Simulation summary

MoRh2 (Immm) | r2SCAN-L | volume 14.5 Å³ per atom
triclinic Mo₈CrW intermetallic (No. 2) | PET-OMat-S (machine-learned potential) | volume 15.5 Å³ per atom